DFT results

K₃Mg₂Mn₄Zn₆P₉ (Cm, No. 8) was studied in r2SCAN meta-GGA, where its twist rate of the spin spiral equals 324 ° per nm, its pitch length of the magnetic spiral equals 11 Å and its spin-spiral turn angle between the closest neighbors that turn, measured from collinear alignment equals 65 degrees.
YNiO(BO3) (Pnma) was studied in r2SCAN+U, where its ρ equals 4.72 g/cm^3 and its energy above the convex hull of competing phases equals 113 meV per atom.
MgFeMoO₄ (Imma, No. 74) was studied in r2SCAN+U, where its volume equals 11.2 Å^3/atom.
Within r2SCAN+rVV10, cubic cobalt diselenide (Pa-3, No. 205) is found to have a formation energy from the elements of -0.36 eV atom⁻¹. Measurements on CoSe2 (Pa-3) find a formation enthalpy of -92.5 kJ/mol (298.15 K, from cell measurements at 343 to 431 K, electrochemical cell).
dicobalt germanide (Co₂Ge) (Fmmm, No. 69) was studied in r2SCAN meta-GGA (remark: the magnetic order is undecided), where its maximum atomic magnetic moment μ_max equals 1.50 Bohr magnetons, its saturation magnetisation μ_0M_s equals 0.00 T, its Fermi-level spin polarization magnitude equals 0.00 % and its E(lowest non-FM order) − E(FM) equals -1.5 meV per magnetic atom.
Ba₃ScInN₄ (Pnna, No. 52) was studied in r2SCAN meta-GGA, where its theoretical direct gap E_g^dir equals 1.70 eV.
Within r2SCAN+rVV10, NdTiTe₃ (C2/m, No. 12) (remark: 4f moments left out; the magnetic order is undecided) is found to have a net magnetization of 0.00 μB per atom.
Na2CuCoF7 (C2/c) was studied in r2SCAN+U, where its compression modulus equals 64 GPa.
the Y₃Rh₂Sb₃ (01-15) surface (R-3m, No. 166) was studied in r2SCAN meta-GGA, where its electron work function equals 3.49 eV.
Within HSE06 hybrid DFT, La₅P₃Te (Cm, No. 8) is found to have a net magnetization of 0.03 μB per atom.
Within r2SCAN meta-GGA, BaMn₂N₂ (P2₁/m, No. 11) is found to have a volume of 15.3 Å^3/atom.
Sr₅PtC₂S₂ (Cm, No. 8) was studied in r2SCAN meta-GGA, where its volume equals 28.6 Å^3/atom.
K₂OsNbO₆ (Fm-3m, No. 225) was studied in r2SCAN+rVV10, where its maximum atomic magnetic moment μ_max equals 1.06 Bohr magnetons, its saturation magnetisation μ_0M_s equals 0.00 T, its Fermi-level spin polarization magnitude equals 0.00 % and its E(lowest non-FM order) − E(FM) equals -187.7 meV per magnetic atom.
Within DFT (PBEsol), ZrCo₄Ge₂ (P4₂/mnm, No. 136) is found to have a compression modulus of 204 GPa.
Within r2SCAN meta-GGA, Rb₂HfIrO₆ (Fm-3m, No. 225) is found to have a volume of 13.2 Å^3/atom.
Within HSE06 hybrid DFT, rutile palladium(II) fluoride is found to have a theoretical energy band gap of 3.20 eV.
Within r2SCAN meta-GGA, Li4CaF6 (P4/mmm) is found to have a net magnetization of 0.00 μB per atom.
the V₄MnFe₃ (110) surface (P4/mmm, No. 123) was studied in r2SCAN meta-GGA, where its electron work function equals 4.58 eV.
TlInO₃ (R-3, No. 148) was studied in r2SCAN meta-GGA, where its net magnetization equals 0.00 μB per atom.
the K₂AgMg₄Ga₄NOF₂₄ (001) surface (Pm, No. 6) was studied in r2SCAN meta-GGA (remark: perhaps lowered by a distortion), where its surface energy per unit area equals 0.60 J/m^2.
Ti₂MoMn₂AlC₄ (P-6m2, No. 187) (double counting: fixed, bands: r2scan, kelvin: 600) was studied in r2SCAN+DMFT at 600 K with a fixed double counting, where its relative DMFT spectral weight of the magnetic ions at the poorer gap edge (taken as 0 for no gap or a gap set by a wide band) equals 0.00 %.
Within r2SCAN meta-GGA, NbVP2S6 (C2) is found to have a compression modulus of 25 GPa.
Within DD-r2SCANH with spin-orbit coupling, Mg₂NbN₃ (C2/c, No. 15) is found to have a theoretical energy band gap of 2.71 eV.
Within r2SCAN+rVV10, Zr₂SnO₆ (P2₁/c, No. 14) is found to have a volume of 11.8 Å^3/atom.
YAu3O6 (P-1) was studied in r2SCAN meta-GGA, where its volume equals 13.7 Å^3/atom.
Within r2SCAN meta-GGA, Ti2VCN2 (I4/mmm) is found to have a modulus of rigidity (G) of 208 GPa and a modulus of elasticity in tension of 500 GPa.
Al₂SiO₅ (Pnnm, No. 58) was studied in r2SCAN meta-GGA, where its modulus of rigidity (G) equals 98 GPa and its modulus of elasticity in tension equals 243 GPa. In the lab, it shows a shear modulus of 99.1 GPa (andalusite, single crystal, 298 K, isotropic aggregate value). In the lab, Al2SiO5 (sillimanite, Pnma) shows a Young's modulus of 235.9 GPa.
scandium(III) sulfide (Sc₂S₃) (C2/m, No. 12) was studied in AFQMC on cohesion (with the RPA's size correction), where its AFQMC cohesive energy equals 5.56 eV atom⁻¹ and its proportion of the cohesion energy arising from correlation effects equals 32 %. When Sc2S3 (Fddd) is measured, the cohesive energy is 5.71 eV per atom (heats of formation).
Hf₃V₂C₂ (I4/mmm, No. 139) was studied in DFT (PBEsol), where its compression modulus equals 164 GPa.
Ba2SrAl2N4 (Pna21) was studied in r2SCAN meta-GGA, where its ρ equals 5.11 g/cm^3, its energy above the convex hull of competing phases equals 8 meV per atom and its crystal binding energy relative to isolated atoms equals 4.72 eV atom⁻¹.
Within G0W0 from HSE06 with spin-orbit coupling, Sr₂Ag₂BiAs (Pmmn, No. 59) (start: HSE06) is found to have an energy margin of the topological classification (G0W0) of 0.20 eV, a signed inversion gap at the G0W0 level (negative when bands are inverted) of -0.20 eV and a persistent inversion energy in the single-shot GW approximation of -0.20 eV.
Within r2SCAN meta-GGA, BaLu2S4 (Pnma) is found to have a ρ of 5.93 g/cm^3, an energy above the convex hull of competing phases of -76 meV per atom and a crystal binding energy relative to isolated atoms of 5.65 eV atom⁻¹. When BaLu2S4 (Pnma) is measured, the density is 5.99 g/cm³ (CaFe2O4 type, X-ray density).